DFT results

PBE+D3(BJ) gives Sb2Se3 in C2/c (at 2 GPa) a cell length a of 10.01 Å, a b-axis length of 7.340 Å, a unit cell dimension c of 7.104 Å, a theoretical density of 6.415 g/cc, a mean nearest-neighbour distance of 2.680 Å and an average distance from the Se site to its 8 nearest neighbors of 3.223 Å. Experiment gives Sb2Se3 (orthorhombic, Pnma) at ambient pressure a density of 5.84 g/cm³.
PBE+D3(BJ) gives Hf2S3Se in #164 a cell length a of 3.627 Å, a unit cell dimension c of 23.37 Å, a theoretical density of 6.640 g/cc and a mean nearest-neighbour distance of 2.557 Å.